First-principles data

Task: estimate the r2SCAN ΔSCF on r2SCAN+rVV10 geometries result for a surface Si atom (bonded to 3 Si, and to N of the adsorbate; 0.5 Å below the adsorbate-free surface's top heavy atom) beside intact adsorbed benzotriazole on p(2×2) asymmetric-dimer reconstruction of clean Si(100) (coverage 0.85 per nm²) (remark: its lab check passed, but had no case like this).
Answer: core-level Si 2p3/2 binding energy (from the vacuum level of the adsorbate-free surface, calibrated to one measured line) 105.14 eV, core-level Si 2p3/2 binding-energy shift (relative to the substrate's own line) 0.90 eV, initial-state part of the Si 2p3/2 shift (relative to the substrate's own line) 0.72 eV and final-state (screening) part of the Si 2p3/2 shift (relative to the substrate's own line) 0.18 eV

Q: What does PBEsol ΔSCF on r2SCAN+rVV10 geometries give for a Si atom (bonded to O and 3 C) of intact adsorbed SiMe3(OMe) on dried amorphous SiO2, with strained, exposed Si and 1.4 free OH per nm² (coverage 0.69 per nm²) (remark: its lab check passed, but had no case like this; one small patch, and a learned potential made the glass; the surface is metastable, as it has a lower form)?
A: The core-level Si 2p3/2 binding energy (from the vacuum level of the adsorbate-free surface, calibrated to one measured line) is 107.75 eV and the core-level Si 2p3/2 binding-energy shift (relative to the substrate's own line) is -0.82 eV.